First-principles data

We ran PET-MAD-S 1.6 (machine-learned potential) on SrPtPoO6 (P312) and found that its frequency of the lowest Γ-point optical mode (negative values denote imaginary frequencies) is 101.3 cm-1. When CrMnAl2 (P4mm) is calculated with PBEsol, the frequency of the lowest Γ-point optical mode (negative values denote imaginary frequencies) is 230.9 cm-1. We ran PET-OMat-S (machine-learned potential) on SrNi2Si2N (I4/mmm, No. 139) and found that its frequency of the lowest Γ-point optical mode (negative values denote imaginary frequencies) is 132.0 cm-1. We ran PET-MAD-S 1.6 (machine-learned potential) on BaAuZnIn (R3m) and found that its frequency of the lowest Γ-point optical mode (negative values denote imaginary frequencies) is 68.33 cm-1. We ran PBEsol on Ti3Zn2N (P4132, No. 213) and found that its frequency of the lowest Γ-point optical mode (negative values denote imaginary frequencies) is 120.6 cm-1. We ran PET-OMAD-S (machine-learned potential) on SrCa2MgAu4 (R-3m) and found that its frequency of the lowest Γ-point optical mode (negative values denote imaginary frequencies) is 28.18 cm-1. We ran PBEsol on Ta3WMo2 (Cmmm) and found that its frequency of the lowest Γ-point optical mode (negative values denote imaginary frequencies) is 138.9 cm-1. When Zr6AuAg (I4/mmm, No. 139) is calculated with PET-OMat-S (machine-learned potential), the frequency of the lowest Γ-point optical mode (negative values denote imaginary frequencies) is 69.84 cm-1. We ran SevenNet-0 (machine-learned potential) on Ti2MoGe2 (P4/mbm) and found that its frequency of the lowest Γ-point optical mode (negative values denote imaginary frequencies) is 65.56 cm-1. When Ba2MgSn6 (P-3m1, No. 164) is calculated with MACE-MPA-0 (machine-learned potential), the frequency of the lowest Γ-point optical mode (negative values denote imaginary frequencies) is 53.12 cm-1. When Mn6Ga5Al (Cmmm) is calculated with PBEsol, the frequency of the lowest Γ-point optical mode (negative values denote imaginary frequencies) is 116.3 cm-1. When Ni2AlP (P21/c) is calculated with MACE-MPA-0 (machine-learned potential), the frequency of the lowest Γ-point optical mode (negative values denote imaginary frequencies) is 119.0 cm-1.